formula  symmetry  case  theory  result
Ba₃SeTe₂  P3m1  P3m1 order with 31% unlike pairs  PET-OMat-S (machine-learned potential)  K0 30 GPa
NaCu₃Ru₂S₆ (sodium copper ruthenium sulfide)  C2/m  +2.25% shear strain between [100] and [010]  PBE  mean nearest-neighbor separation 2.237 angstrom; shortest Na–neighbor distance in the first coordination shell 2.801 angstrom; d_max from Na to its first coordination shell 2.895 angstrom